Calculated properties

At the r²SCAN level, Zr3RuCu2 [P-3m1] shows an imaginary part of the interband dielectric function at 3 eV of 11 and an imaginary part of the interband dielectric function at 5 eV of 11.

At the r2SCAN+rVV10 level, AgTaS3 [P21/m] shows an effective hole mass parallel to b of 0.13 mₑ, a hole mass m_h at 18 degrees from [10−1] of 2.0 mₑ and a hole mass m_h at 7 degrees from [101] of 3.2 mₑ.

According to r²SCAN, tetragonal YCoPdSi2 [I-4m2] has a NN Co–Si separation of 2.38 Å, a NN Pd–Si separation of 2.38 Å and a NN Y–Si separation of 3.09 Å.

According to r2SCAN+rVV10, Tl3ICl2 [Immm] has a mean atomic volume of 35.5 Å^3/atom.